First-principles data

When Zn6CuGaTi4 (P2/c, no. 13) (SL with (m, n) = (2, 2)) is calculated with r²SCAN, the average distance d_avg from Ga to the 6 nearest atoms is 2.523 angstrom and the average distance d_avg from Cu to the 6 nearest atoms is 2.479 angstrom.